{"formula": "Si5C3", "sg": "P1", "case": "neutral C-on-Si antisite (next to 3 C), 32-atom cell, C-rich", "xc": "MACE-MPA-0 (machine-learned potential)", "E_f [eV]": 2.27}
{"formula": "NbSiC2", "sg": "P3m1", "case": "neutral missing carbon atom (site 4 of 6), relative to the pure elements, supercell of 48 atoms", "xc": "PET-MAD-S 1.6 (machine-learned potential)", "E_f [eV]": 0.69}
{"formula": "NbWS4", "sg": "P-6m2", "case": "neutral W vacancy, 24-atom cell, from the pure elements", "xc": "optB88-vdW", "remark": "doubtful: it includes the strain energy of another functional's geometry", "E_f [eV]": 5.78}
{"formula": "AsPTe3", "case": "neutral missing tellurium atom (next to 3 P) in a sheet, relative to the pure elements, supercell of 30 atoms", "xc": "DFT-PBE", "remark": "doubtful: the k-mesh, or the interpolation on it, may be too coarse", "E_f [eV]": 1.47}
{"formula": "In4NPAs2", "sg": "R3m", "case": "neutral missing phosphorus atom, relative to the pure elements, supercell of 32 atoms", "xc": "DFT (r2SCAN)", "E_f [eV]": 2.25}
{"formula": "WMoTe4", "sg": "P-3m1", "case": "neutral W-on-Te antisite (site 2 of 4), 36-atom cell, from the pure elements", "xc": "rev-vdW-DF2", "remark": "doubtful", "E_f [eV]": 4.33}
{"formula": "Zr3CN2", "sg": "I4/mmm", "case": "neutral N-on-C antisite, 30-atom cell, from the pure elements", "xc": "PET-OMAD-S (machine-learned potential)", "E_f [eV]": -1.91}
{"formula": "Pb4TeSe3", "sg": "Pm-3m", "case": "neutral Cu interstitial, 32-atom cell, from the pure elements", "xc": "r2SCAN+rVV10", "E_f [eV]": 1.16}